formula & symmetry & case & method & remark & result & expt. \\
\hline
α-sodium monouranate & - & - & MACE-MPA-0 (machine-learned potential) & - & formation energy -2.78 eV per atom & formation enthalpy -1897.3 kJ/mol (α, 298.15 K, solution calorimetry) \\
CuInO3 (11-20) & R3m & film 6.8 angstroms in thickness & r2SCAN & - & mean distance to the nearest neighbour 1.900 Å; distance between the film's outermost nuclei 5.199 Å; shortest distance between two atoms 1.825 Å & - \\
Au2Ho (001) & I4/mmm & film 4.5 angstroms in thickness & PBEsol+SOC & - & work function 4.58 eV & - \\
IrO12Sc6 & R-3 & - & r2SCAN & doubtful: two programs disagree under PBEsol & largest spin moment on one atom 1.368 μB & - \\
Br3Cs3CuFr & Amm2 & - & LDA & doubtful: it includes the strain energy of another functional's geometry & energy of mixing from Fr4CuBr3 and Cs4CuBr3 in the Cmmm structure -0.567 meV/atom & - \\
Ni6Pt5 & P1 & - & HSEsol & - & density of states within about 0.4 eV of the Fermi level 0.324 states/eV per atom; spin polarisation near the Fermi level -31.38 %; largest spin moment on one atom 1.211 μB & - \\
Al2B2BaO7 & R32 & - & HSE06+BSE & - & binding energy of the lowest direct exciton 1.212 eV; energy of the lowest bright exciton 5.223 eV; onset of strong absorption (10 per μm) 5.131 eV; reflectance at 589 nm 5.979 %; refractive index at 589 nm 1.647 & - \\
Ag3In8Zn & - & thin film exposing the (111) face, ≈11 Å thick, In → Sn substitution at the outermost In sites & PBEsol & - & mean distance to the nearest neighbour 2.813 Å; height between the outermost atoms 9.394 Å; distance from a replaced site to the nearest atom of the rest of the film 2.750 Å & - \\
CoNi2Pd & I-4m2 & - & r2SCAN+rVV10 & - & density of states within about 0.4 eV of the Fermi level 1.062 states/eV per atom; spin polarisation near the Fermi level -73.54 %; largest spin moment on one atom 2.075 μB & - \\
GaRu3Ti2 (110) & P4/mmm & film 8.6 angstroms in thickness & r2SCAN & - & work function 4.60 eV & - \\
EuZnIn & Imm2 & - & r2SCAN & - & density of states within about 0.4 eV of the Fermi level 1.967 states/eV per atom; spin polarisation near the Fermi level 82.65 %; largest spin moment on one atom 6.951 μB; energy of mixing from EuIn2 and EuZn2 in the Imma structure -24.57 meV/atom & - \\
KO6RbU2 & Fm-3m & - & SevenNet-l3i5 (machine-learned potential) & - & shear modulus (Hill average) 64.60 GPa; Young's modulus (Hill average) 164.2 GPa; highest zone-centre vibration of the computed cell 667.8 cm⁻¹; energy of mixing from RbUO3 and KUO3 in the Pm-3m structure 0.409 meV/atom; Poisson's ratio (Hill average) 0.271; longitudinal speed of sound in a polycrystal 5.403 km/s & - \\
Cr8Rh & I4/mmm & neutral v_Cr center (8-fold site), 27-atom host supercell & r2SCAN & - & mean outward shift of the defect site's first shell of neighbours 0.000 Å; largest shift of a host atom 0.042 Å & - \\
SrH2PbO2Br2 & Cm & (010) surface, 8.1 Å film & HSE06 & - & surface energy 0.34 J/m² & - \\
trirutile nickel tantalate & - & Ca_Ta center, 1 out of 8 & HSE06 & doubtful: it includes the strain energy of another functional's geometry & substitution energy 8.10 eV & - \\
Au3BiSr4 & I4/mmm & neutral v_Au center (8-fold site), 32-atom host supercell & PBEsol & - & density of states within about 0.4 eV of the Fermi level 0.520 states/eV per atom & - \\